At the PBEsol+DMFT level, PdNi5Se8 in I-4m2 shows a largest lasting moment of a d shell in the paramagnet of 0.113 μB and a largest instantaneous moment of a d shell of 1.090 μB. At the PBEsol+DMFT level, an Ag-on-Ni substitution (AgNi) in Ni3In in P63/mmc (16.7% Ag) shows a largest lasting moment of a d shell in the paramagnet of 0.190 μB and a largest instantaneous moment of a d shell of 1.013 μB. At the PBEsol+DMFT level, a neutral Si vacancy (VSi) in CaCo2SiP in I4mm (25-atom cell) shows a largest lasting moment of a d shell in the paramagnet of 0.164 μB and a largest instantaneous moment of a d shell of 1.368 μB. According to PBEsol+DMFT, Rb3MoSe4 in I-43m has a largest lasting moment of a d shell in the paramagnet of 0.875 μB, a largest instantaneous moment of a d shell of 1.897 μB and a mass enhancement of the quasiparticles of 1.571. At the PBEsol+DMFT level, a neutral vanadium vacancy (Vac_V) (site 2 of 2) in VSb2Se4 in C2/m (28-atom cell) shows a largest lasting moment of a d shell in the paramagnet of 3.024 μB and a largest instantaneous moment of a d shell of 3.172 μB. According to PBEsol+DMFT, O substituting for C (site 3 of 5) in HfZr3MoC5 in R3m (1 in 15) has a largest lasting moment of a d shell in the paramagnet of 0.070 μB and a largest instantaneous moment of a d shell of 1.749 μB. At the PBEsol+DMFT level, CrRhNi2 in F222 shows a largest lasting moment of a d shell in the paramagnet of 1.697 μB and a largest instantaneous moment of a d shell of 2.671 μB. At the PBEsol+DMFT level, MnCoGe in P63/mmc shows a largest lasting moment of a d shell in the paramagnet of 2.750 μB and a largest instantaneous moment of a d shell of 3.094 μB. At the PBEsol+DMFT level, an As-on-Al substitution (AsAl) in Nb3Al2C in P4132 (1 in 8) shows a largest lasting moment of a d shell in the paramagnet of 0.100 μB and a largest instantaneous moment of a d shell of 1.701 μB. According to PBEsol+DMFT, CoNi6Ge in P-6m2 (middle pair) has a largest lasting moment of a d shell in the paramagnet of 1.225 μB and a largest instantaneous moment of a d shell of 1.736 μB. At the PBEsol+DMFT level, a Rh-on-S substitution (RhS) (site 1 of 3) in Cu2C3S3 in P-1 (1 in 12) shows a largest lasting moment of a d shell in the paramagnet of 0.168 μB and a largest instantaneous moment of a d shell of 1.162 μB. At the PBEsol+DMFT level, T′-La4Ni3O8 shows a largest lasting moment of a d shell in the paramagnet of 0.491 μB and a largest instantaneous moment of a d shell of 1.062 μB.